DFT results

| crystal | space group | system | theory | result |
|---|---|---|---|---|
| LaPt3Si | Pmm2 | substitutional germanium on the silicon site, 1 in every 6 substituted | DFT (r2SCAN) | DOS within ~0.4 eV of EF 0.484 states/eV per atom |
| Bi2Sb2As2Se2Te7 | - | substitutional bromine on the selenium site (6-fold site) in a sheet, 1 in every 4 substituted | DFT (PBEsol) | E_vac − EF 4.28 eV |